{"formula": "ordered Hf0.5Zr0.5O2", "sg": "Pc", "case": "V(O)-Si(Hf) complex, polar o-phase, alternating Hf/Zr (001) layers, q = 0, 3-coordinate O site, defect point group C1", "xc": "RPBE at r2SCAN's lattice", "remark": "the structure may be metastable in r2SCAN", "mean distance from Si to 2 O neighbours (for the defect's Si) [Å]": 1.719}
{"formula": "monoclinic ZrO2", "sg": "P21/c", "case": "Cl on O's site next to Si on Zr's site, charge -1, at a 3-fold site of O, C1 symmetry", "xc": "HSE06 at r2SCAN's lattice", "mean distance from Si to 2 O neighbours (for the defect's Si) [Å]": 1.695}
{"formula": "sapphire (Al2O3)", "case": "O(i)-Si(Al) complex, charge state +1, C1 symmetry", "xc": "PBEsol at r2SCAN's lattice", "mean distance from Si to 2 O neighbours (for the defect's Si) [Å]": 1.688, "bond length O-O (at the defect) [Å]": 1.416}